DFT results

[DFT (PBEsol)] CoNi3 in R-3m, -0.5% uniaxial strain along [0001]: average volume per atom = 10.3 A^3/atom